DFT results

L12 Pt3Ni (space group #221), +2.25% shear deformation between [110] and [001] by optB88-vdW -> density of states N(E) averaged over approximately EF ± 0.2 eV 1.674 states/eV per atom, Fermi velocity averaged over the Fermi surface 2.780 10⁵ m/s, highest spin moment of any atom 0.718 μ_B, shear stress 2.141 GPa
hexagonal LaPdAl (space group #187) by DFT-PBEsol -> density of states N(E) averaged over approximately EF ± 0.2 eV 0.904 states/eV per atom, Fermi velocity averaged over the Fermi surface 4.084 10⁵ m/s, Hill-averaged shear modulus GH 10.31 GPa, E_VRH 29.60 GPa, stiffness matrix element C11 111.2 GPa, stiffness matrix element C12 103.1 GPa